With MACE-MPA-0 (machine-learned potential), we obtain for BaMnGa2Ge (P4/mmm) (-1.2% biaxial strain in the (100) plane) a mean atomic volume of 22 Å^3/atom.